Task: estimate the harmonic transition-state theory on r²SCAN+rVV10//rev-vdW-DF2 result for the reaction Ru(cymene)(tmm)* + O* → Ru(cyclo[C(CH(CH3)2)CHCHC(CH2)CHCH])(tmm)* + OH* on Ru(0001) precovered with 7.5 O per nm² (1.59 nm² cell, cymene: p-cymene, tmm: trimethylenemethane) (remark: the same calculation in rev-vdW-DF2 missed its lab check on clean surfaces' barriers; may be too fast, as any rise to the separated fragments isn't counted).
Answer: common logarithm of the rate constant of the forward reaction in s⁻¹ per site, at 200 °C and unit coverages -2.9, common logarithm of the rate constant of the forward reaction in s⁻¹ per site, at 300 °C and unit coverages -0.4 and common logarithm of the rate constant of the forward reaction in s⁻¹ per site, at 400 °C and unit coverages 1.4

Task: estimate the harmonic transition-state theory on r²SCAN+rVV10//rev-vdW-DF2 result for the reaction Ir(EtCp)(chd)* + O* → Ir(EtCp)* + cyclo[CH(O)CHCH2CH2CHCH]* on Ir(211) precovered with 7.7 O per nm² (1.82 nm² cell, chd: 1,3-cyclohexadiene) (remark: the same calculation in rev-vdW-DF2 missed its lab check on clean surfaces' barriers; an adsorbate's ring lies on the surface, and has nearly left its metal; the barrier may be too high, as the path starts above the reactants' lowest state; the path may rise further; only an estimate, as no saddle converged; may be too fast, as any rise to the separated fragments isn't counted; further bonds break past the saddle).
Answer: common logarithm of the rate constant of the forward reaction in s⁻¹ per site, at 200 °C and unit coverages -25.7, common logarithm of the rate constant of the forward reaction in s⁻¹ per site, at 300 °C and unit coverages -18.4 and common logarithm of the rate constant of the forward reaction in s⁻¹ per site, at 400 °C and unit coverages -13.2